DFT results

* 4H-SiC [P63mc], F on C's site next to Ti on Si's site, 4H polytype, charge -1, on the C site with 4 Si at 1.89 Å and the Si site with 4 C at 1.89 to 1.90 Å: r2SCAN meta-GGA Bader charge on a single Si atom at 3.0 Å from the defect centre 2.74 e, C Bader charge averaged over 2 atoms located 3.0 Å from the center of the defect -2.75 e, Bader charge on a single C atom at 3.2 Å from the defect centre -2.73 e, Bader charge on a single Si atom at 3.3 Å from the defect centre 2.73 e, Si Bader charge averaged over 2 atoms located 3.4 Å from the center of the defect 2.74 e, C Bader charge averaged over 3 atoms located 3.6 Å from the center of the defect -2.77 e
* Si(100)-(2×1), with one OH and one H on each dimer, and every OH on the same side of the row, surface Si atom (bonded to H and 2 Si, and to O of the adsorbate; 1.5 Å below the adsorbate-free surface's top heavy atom) beside reacted SO2 (inserted into a surface Si-Si bond), coverage 0.85 per nm²: r2SCAN on r2SCAN+rVV10 geometries (remark: the surface is metastable, as it has a lower form; other products may be lower) ground-state QTAIM charge of Si 1.31 e, atoms-in-molecules (AIM) charge on Si with the core vacancy present and its charge counted 0.41 e
* clean Si-Co-Si trilayer-terminated CoSi$_2$(111), surface Si atom (bonded to 3 Co and Si, and to I and Ti of the adsorbate; level with the adsorbate-free surface's top heavy atom) beside intact adsorbed TiI4, θ = 0.91 nm⁻²: r2SCAN on r2SCAN+rVV10 geometries (remark: partly dissociated, with a bond stretched by over 18%; at best metastable, as a reacted form is lower) ground-state QTAIM charge of Si 0.55 e, atoms-in-molecules (AIM) charge on Si with the core vacancy present and its charge counted -0.32 e
* TiSi$_2$(001) (Strukturbericht C54, clean surface), surface Si atom (bonded to 2 Si and 4 Ti, and to Si of the adsorbate; 0.1 Å above the adsorbate-free surface's top heavy atom) beside intact adsorbed Si(OEt)4, θ = 0.64 nm⁻²: r2SCAN on r2SCAN+rVV10 geometries (remark: the thin slab distorts; the surface is metastable, as it has a lower form) ground-state QTAIM charge of Si -0.43 e, atoms-in-molecules (AIM) charge on Si with the core vacancy present and its charge counted -1.14 e
* Si0.5Ge0.5(100)-(2×1), with one Cl on each dimer atom, surface Si atom (bonded to 2 Si and Ge, and to O of the adsorbate; 3.4 Å below the adsorbate-free surface's top heavy atom) beside reacted N2O (split into N2 (with no bond to the surface) and O (on Si)), coverage 0.82 per nm²: r2SCAN on r2SCAN+rVV10 geometries (remark: one random arrangement of the alloy; other products may be lower) ground-state QTAIM charge of Si 1.01 e, atoms-in-molecules (AIM) charge on Si with the core vacancy present and its charge counted -0.05 e
* α-cristobalite SiO2(101) with 4.9 single silanols per nm², Si atom (in CH5O3Si; bonded to H, O and C, and to O of the surface) of the adsorbed product of the step O-SiH2Me* + O3 → O-SiHMe(OOOH)* (earlier: SiH3Me binds at O-H and loses H as H2), coverage 0.61 per nm²: r2SCAN on r2SCAN+rVV10 geometries (remark: the product may have lower forms) ground-state QTAIM charge of Si 2.95 e, atoms-in-molecules (AIM) charge on Si with the core vacancy present and its charge counted 2.56 e, number of electrons gained by the adsorbate on core-hole formation from Bader analysis, which overestimates the charge transfer 0.21
* clean Mo(110), Si atom (bonded to O and 3 C) of intact adsorbed SiMe3(OH), θ = 0.89 nm⁻²: r2SCAN on r2SCAN+rVV10 geometries (remark: the hole is probably overscreened in this small cell) atoms-in-molecules (AIM) charge on Si with the core vacancy present and its charge counted 2.17 e, number of electrons gained by the adsorbate on core-hole formation from Bader analysis, which overestimates the charge transfer 0.37
* anatase TiO$_2$(001) hydroxylated to 4.7 terminal OH groups/nm², Si atom (in C4H13N2Si; bonded to H and 2 N, and to O of the surface) of the adsorbed product of the step O-H* + SiH(NMe2)3 → O-SiH(NMe2)2* + HNMe2, θ = 0.78 nm⁻²: r2SCAN on r2SCAN+rVV10 geometries (remark: the real surface's full reconstruction is left out; the product may have lower forms) ground-state QTAIM charge of Si 3.01 e, atoms-in-molecules (AIM) charge on Si with the core vacancy present and its charge counted 2.81 e, number of electrons gained by the adsorbate on core-hole formation from Bader analysis, which overestimates the charge transfer 0.26